Calculated properties

a 3-layer stack of InSe in AbbA CaaC AbbA stacking, sites lettered from the bottom, anions in capitals by rev-vdW-DF2 with spin-orbit coupling (remark: not checked against measurements) => mean on-site electrostatic potential of layer 2 with respect to that of layer 1 (layers labeled from the bottom) 29.5 mV, mean on-site electrostatic potential of layer 3 with respect to that of layer 2 (layers labeled from the bottom) -29.5 mV